DFT results

crystal & theory & remark & result \\
\hline
a-As$_{24}$Te$_{8}$Se$_{68}$ (at.%) & r2SCAN with HSE06's shift & a learned potential made the glass; this method failed a lab check: Tauc gap, between like materials & theoretical Tauc gap 1.312 eV \\
a-(Ta$_{2}$O$_{5}$)$_{0.433}$(HfO$_{2}$)$_{0.425}$(Al$_{2}$O$_{3}$)$_{0.142}$ & r2SCAN+rVV10 & a learned potential made the glass & Cahill–Pohl κ$_{min}$ at room temperature 0.85 W/m·K; Cahill–Pohl κ$_{min}$ in the high-temperature limit 0.93 W/m·K; longitudinal sound speed c$_{L}$ 4.35 km/s; transverse sound speed c$_{T}$ 2.41 km/s \\
amorphous Si36Ge24Te40 & r2SCAN+rVV10 & a learned potential made the glass; its conductivities tend to be high & Cahill–Pohl κ$_{min}$ at room temperature 0.40 W/m·K; Cahill–Pohl κ$_{min}$ in the high-temperature limit 0.42 W/m·K; longitudinal sound speed c$_{L}$ 3.27 km/s; transverse sound speed c$_{T}$ 1.87 km/s \\
amorphous P12Se88 & r2SCAN+rVV10 & a learned potential made the glass & phonon heat capacity C$_{v}$(500 K) in the harmonic approximation 0.333 J g⁻¹ K⁻¹; phonon heat capacity C$_{v}$(600 K) in the harmonic approximation 0.335 J g⁻¹ K⁻¹ \\
amorphous Zr$_{55}$Co$_{45}$ alloy (at.%) & r2SCAN meta-GGA & a learned potential made the glass; this method failed its lab check & vibrational thermal conductivity at room temperature 0.67 W/m·K \\
a-(SiO$_{2}$)$_{0.742}$(Y$_{2}$O$_{3}$)$_{0.182}$(Sc$_{2}$O$_{3}$)$_{0.075}$ & r2SCAN meta-GGA & a learned potential made the glass & formation energy -3.257 eV atom⁻¹ \\
a-Ge$_{16}$Si$_{13}$As$_{29}$Te$_{42}$ (at.%) & r2SCAN+rVV10 & a learned potential made the glass & phonon heat capacity C$_{v}$(500 K) in the harmonic approximation 0.269 J g⁻¹ K⁻¹; phonon heat capacity C$_{v}$(600 K) in the harmonic approximation 0.271 J g⁻¹ K⁻¹ \\
a-(ZnO)$_{0.617}$(SnO$_{2}$)$_{0.319}$(Ga$_{2}$O$_{3}$)$_{0.064}$ & r2SCAN+rVV10 & a learned potential made the glass; this method failed its lab check; its conductivities tend to be low & vibrational thermal conductivity at 100 K in the Allen–Feldman model 0.456 W/m·K; vibrational thermal conductivity at 150 K in the Allen–Feldman model 0.595 W/m·K; vibrational thermal conductivity at 200 K in the Allen–Feldman model 0.688 W/m·K; vibrational thermal conductivity at 250 K in the Allen–Feldman model 0.752 W/m·K; vibrational thermal conductivity at 400 K in the Allen–Feldman model 0.849 W/m·K; vibrational thermal conductivity at 500 K in the Allen–Feldman model 0.878 W/m·K \\